First-principles data

With hybrid DFT (HSE06), we obtain for the orthorhombic MgCd₂Zn₂S₅(0 1 0) surface in Imm2 (7.9 Å film) an average nearest-neighbor distance of 2.377 Å, a vertical distance between the film's topmost and bottommost nuclei of 6.606 Å and a smallest interatomic separation of 2.295 Å.
Calculations on monoclinic K₅RbBr₆ in Cm with DFT (r2SCAN) yield a conduction-band effective mass of 0.39 m_e.
Calculations on a neutral vacancy on the Pb sublattice (9-fold site) in orthorhombic Sr₅Pb₃F in Fmmm (36-atom cell, from the pure elements) with hybrid DFT (HSE06) (remark: doubtful: it includes the strain energy of another functional's geometry) yield a formation energy E_f of 0.84 eV.
With PET-MAD-S 1.6 (machine-learned potential), we obtain for neutral antisite Pt on the Sb sublattice in triclinic SrPt₅Sb in P1̄ (42-atom cell, from the pure elements) a formation energy E_f of 1.63 eV.
With DFT (r2SCAN), we obtain for tetragonal MgTaNi₂ in P4/mmm a cell length a of 3.083 Å, a c-axis length of 6.230 Å, a crystal density of 9.048 g cm⁻³, an average nearest-neighbor distance of 2.617 Å and a smallest interatomic separation of 2.548 Å.
With DFT-PBEsol, we obtain for In on the Pb site in rhombohedral La₃PbC in R3̄m (1 in 7) a ΔE_sub of 0.50 eV.
Calculations on Ti on the Y site (5-fold site) in monoclinic La₂Y₂Sc₂O₉ in Cm (1 in 4) with DFT (LDA) yield a net spin magnetic moment per cell of 1 μ_B and a largest local spin magnetic moment μ_spin of 0.333 μ_B.
Calculations on LaZrNi4Ga2 in P-6m2 with WC yield a density of states N(E) averaged over approximately EF ± 0.4 eV of 0.712 states/eV per atom.